formula, case, functional, force pulling the W back (at 152.23 fs) [eV/Å], force pulling the W back (at 206.23 fs) [eV/Å], force pulling the W back (at 272.23 fs) [eV/Å]
O-modified W(110) (4.7 O nm⁻² added to the bare surface), "recoil ejection of W from the surface, kick along the outward normal to the W atom, which has 10 W-W and 2 W-O bonds to the surface and lies 1.15 Å below the highest atom, 0.85 nm² cell at 0 K, one trajectory after a recoil of 12.58 eV", r²SCAN molecular dynamics, 1.76, 0.65, 0.28